PBEsol predicts that orthorhombic Ag₂GeS₂Te (Cmc2₁) (under +3% shear between [010] and [001]) (remark: without LO-TO splitting) has a highest Γ-point phonon frequency of 384 cm-1.

MACE-MPA-0 (machine-learned potential) predicts that MgY3C (Pm-3m) (remark: without LO-TO splitting) has a highest Γ-point phonon frequency of 218 cm-1.

PBEsol predicts that trigonal Cd₂ZnSe₂Te (P3m1) (remark: without LO-TO splitting) has a highest Γ-point phonon frequency of 216 cm-1.

PBEsol predicts that rhombohedral Pb₃Sc₄O₉ (R3̄) (in the unit cell of Ba₃Sc₄O₉) (remark: without LO-TO splitting) has a highest Γ-point phonon frequency of 691 cm-1.

r2SCAN gives TiRhAl5 (P4/mmm) (remark: without LO-TO splitting) a highest Γ-point phonon frequency of 365 cm-1.

PBEsol predicts that BaCaZnTe3 (Cmcm) (+6.75% shear strain between [001] and [100]) (remark: without LO-TO splitting) has a highest Γ-point phonon frequency of 207 cm-1.

PBEsol predicts that monoclinic BaLaI₅ (C2/c) (remark: without LO-TO splitting) has a highest Γ-point phonon frequency of 142 cm-1.

HSE06 predicts that Pt2B (P63/mmc) (remark: without LO-TO splitting) has a highest Γ-point phonon frequency of 538 cm-1.